Q: What does TASK give for V_O–F complex near the a-Hf$_{0.5}$Zr$_{0.5}$O$_2$/a-SiO$_2$ interface (0.3 Å from interface 1 on the amorphous Hf$_{0.5}$Zr$_{0.5}$O$_2$ side) (remark: one site in one model; a metastable level in HSE06; includes a wider rearrangement of the stack; its depth differs with its charge; the same calculation in HSE06 missed its lab check)?
A: The Fermi level above the amorphous Hf$_{0.5}$Zr$_{0.5}$O$_2$ VBM at which charge states 0 and -1 have equal formation energy is 2.87 eV.